DFT results

At the r2SCAN+rVV10 level, polar orthorhombic (Pca21) ZrO2 with N on 1.56% of the anion sites and H on 1.56% of the anion sites (stress-free, Zr32O62NH cell, uniform polarization reversal with oxygen crossing the cation planes, through Pbcm) (remark: this method missed its lab check; real films switch at far lower fields) shows an ideal coercive field from the steepest point of the switching energy profile, forward of 13.9 MV/cm and an ideal coercive field from the steepest point of the switching energy profile, backward of 13.7 MV/cm.
According to DFT (PBEsol), wurtzite AlN with Zr on 6.25% of the cation sites and compensating vacancies on 2.08% of the cation sites ((0001) film at -1% biaxial strain, one quasi-random Al44Zr3N48 cell, uniform polarization reversal through the layered hexagonal structure) (remark: the same calculation in r2SCAN+rVV10 missed its lab check; real films switch at far lower fields) has an ideal coercive field from the steepest point of the switching energy profile, forward of 31.5 MV/cm and an ideal coercive field from the steepest point of the switching energy profile, backward of 31.6 MV/cm.
At the DFT (PBEsol) level, polar orthorhombic (Pca21) HfO2 with Y on 6.25% of the cation sites and compensating vacancies on 1.56% of the O sites ((111) film at -3% biaxial strain, one quasi-random Hf30Y2O63 cell, uniform polarization reversal through the tetragonal structure) (remark: the same calculation in r2SCAN+rVV10 missed its lab check; real films switch at far lower fields) shows an ideal coercive field from the steepest point of the switching energy profile, forward of 5.9 MV/cm and an ideal coercive field from the steepest point of the switching energy profile, backward of 7.7 MV/cm.
At the DFT-LDA level, polar orthorhombic ZrO₂ (space group Pca2₁) ((101) orientation, +3% biaxial strain, uniform P reversal, SA pathway (O across the cation planes) via Pbcm) (remark: the same calculation in r2SCAN+rVV10 missed its lab check; real films switch at far lower fields) shows an ideal coercive field from the steepest point of the switching energy profile, forward of 17.6 MV/cm and an ideal coercive field from the steepest point of the switching energy profile, backward of 17.6 MV/cm.
At the r2SCAN meta-GGA level, wurtzite Al0.75Sc0.25N with Si on 6.25% of the cation sites and compensating vacancies on 2.08% of the cation sites ((0001) film at +3% biaxial strain, one quasi-random Al32Sc12Si3N48 cell, uniform polarization reversal through the layered hexagonal structure) (remark: the same calculation in r2SCAN+rVV10 missed its lab check; real films switch at far lower fields) shows an ideal coercive field from the steepest point of the switching energy profile, forward of 15.4 MV/cm and an ideal coercive field from the steepest point of the switching energy profile, backward of 16.0 MV/cm.
According to r2SCAN meta-GGA, the polar Pca2₁ phase of Hf₀.₅Zr₀.₅O₂ with 3.12 cat.% Mg and compensating vacancies on 1.56% of O sites ((001)-oriented film at +1% epitaxial strain, biaxial, one Zr₁₆Hf₁₅MgO₆₃ special quasirandom structure, uniform switching through the Pbcm phase, oxygen ions passing through the cation planes) (remark: the same calculation in r2SCAN+rVV10 missed its lab check; real films switch at far lower fields) has an ideal coercive field from the steepest point of the switching energy profile, forward of 16.4 MV/cm and an ideal coercive field from the steepest point of the switching energy profile, backward of 16.4 MV/cm.
According to DFT (PBEsol), polar orthorhombic (Pca21) Hf0.75Zr0.25O2 with Mg on 6.25% of the cation sites and compensating vacancies on 3.12% of the O sites (stress-free, one quasi-random Hf23Zr7Mg2O62 cell, uniform polarization reversal with the polar and spacer layers swapping roles) (remark: the same calculation in r2SCAN+rVV10 missed its lab check; real films switch at far lower fields) has an ideal coercive field from the steepest point of the switching energy profile, forward of 11.5 MV/cm and an ideal coercive field from the steepest point of the switching energy profile, backward of 6.2 MV/cm.
According to r2SCAN+rVV10, wurtzite GaN with 25% Ca and 12.5% Nb on the cation sublattice (zero stress, one Ga₃₀Ca₁₂Nb₆N₄₈ SQS supercell, coherent switching path through the planar layered-hexagonal structure) (remark: this method missed its lab check; real films switch at far lower fields) has an ideal coercive field from the steepest point of the switching energy profile, forward of 21.2 MV/cm and an ideal coercive field from the steepest point of the switching energy profile, backward of 21.6 MV/cm.
According to DFT (PBEsol), ZrO₂ in the polar orthorhombic Pca2_1 structure with Mg replacing 3.12% of the cations and O vacancies on 1.56% (compensating) and 3.12% (uncompensated) of the O sites (zero stress, single Zr₃₁MgO₆₁ SQS, homogeneous polarization switching via the tetragonal phase) (remark: the same calculation in r2SCAN+rVV10 missed its lab check; real films switch at far lower fields) has an ideal coercive field from the steepest point of the switching energy profile, forward of 6.8 MV/cm and an ideal coercive field from the steepest point of the switching energy profile, backward of 7.4 MV/cm.
At the r2SCAN meta-GGA level, the wurtzite polymorph of GaN with As substituting for 4.17 of every 100 anions (free of stress, Ga₄₈N₄₆As₂ per cell, coherent 180° polarization switching through the hexagonal layered form) (remark: the same calculation in r2SCAN+rVV10 missed its lab check; real films switch at far lower fields) shows an ideal coercive field from the steepest point of the switching energy profile, forward of 38.5 MV/cm and an ideal coercive field from the steepest point of the switching energy profile, backward of 38.5 MV/cm.
At the r2SCAN meta-GGA level, the polar Pca2₁ phase of Hf₀.₅Zr₀.₅O₂ with 6.25 cat.% Ho and compensating vacancies on 1.56% of O sites (stress-free, one SQS (Hf₁₅Zr₁₅Ho₂O₆₃), homogeneous switching, polar layers become spacers and spacers become polar) (remark: the same calculation in r2SCAN+rVV10 missed its lab check; real films switch at far lower fields) shows an ideal coercive field from the steepest point of the switching energy profile, forward of 10.7 MV/cm and an ideal coercive field from the steepest point of the switching energy profile, backward of 8.9 MV/cm.
At the DFT (PBEsol) level, the polar Pca2₁ phase of ZrO₂ with 6.25 cat.% Ga and compensating vacancies on 1.56% of O sites ((111) film, -1% biaxial strain, Zr₃₀Ga₂O₆₃ SQS cell, homogeneous polarization switching with polar and spacer layers interchanged) (remark: the same calculation in r2SCAN+rVV10 missed its lab check; the polar phase is strongly distorted; real films switch at far lower fields) shows an ideal coercive field from the steepest point of the switching energy profile, forward of 5.9 MV/cm and an ideal coercive field from the steepest point of the switching energy profile, backward of 3.2 MV/cm.
At the r2SCAN meta-GGA level, the polar Pca2₁ phase of HfO₂ with 6.25 cat.% Er and compensating vacancies on 1.56% of O sites ((001) film, -2% biaxial strain, Hf₃₀Er₂O₆₃ SQS cell, homogeneous polarization switching via the tetragonal phase) (remark: the same calculation in r2SCAN+rVV10 missed its lab check; real films switch at far lower fields) shows an ideal coercive field from the steepest point of the switching energy profile, forward of 16.1 MV/cm and an ideal coercive field from the steepest point of the switching energy profile, backward of 11.6 MV/cm.
According to DFT (PBEsol), wurtzite GaN with 8.33% Mg and 8.33% Si on the cation sublattice (biaxially strained (+2%) (0001) film, single Ga₄₀Mg₄Si₄N₄₈ SQS, coherent polarization reversal through the layered hexagonal phase) (remark: the same calculation in r2SCAN+rVV10 missed its lab check; real films switch at far lower fields) has an ideal coercive field from the steepest point of the switching energy profile, forward of 34.2 MV/cm and an ideal coercive field from the steepest point of the switching energy profile, backward of 33.2 MV/cm.
According to r2SCAN+rVV10, the polar Pca2₁ phase of ZrO₂ with 6.25 cat.% La and compensating vacancies on 1.56% of O sites ((001) film, 0% biaxial strain, Zr₃₀La₂O₆₃ SQS cell, homogeneous polarization switching with polar and spacer layers interchanged) (remark: this method missed its lab check; real films switch at far lower fields) has an ideal coercive field from the steepest point of the switching energy profile, forward of 8.0 MV/cm and an ideal coercive field from the steepest point of the switching energy profile, backward of 2.4 MV/cm.
At the DFT (PBEsol) level, wurtzite-structure ZnO with 4.17% cation-site occupancy by yttrium and 2.08% charge-compensating metal-site vacancies (zero stress, one Zn₄₅Y₂O₄₈ SQS supercell, coherent switching path through the planar layered-hexagonal structure) (remark: the same calculation in r2SCAN+rVV10 missed its lab check; includes an atom's hop to another site; real films switch at far lower fields) shows an ideal coercive field from the steepest point of the switching energy profile, forward of 19.8 MV/cm and an ideal coercive field from the steepest point of the switching energy profile, backward of 19.4 MV/cm.